At the DFT-r2SCAN level, PtBe2 (P6222) shows a calculated Eg of 0.00 eV.